At the DFT (PBEsol) level, Cd2Pb3SeTe4 in R-3m, No. 166 shows a unit cell dimension a of 4.396 Å, a length of lattice vector c of 53.32 Å, a ρ of 8.018 g/cc, a mean nearest-neighbour distance of 3.045 Å and a shortest interatomic distance d_min of 3.014 Å.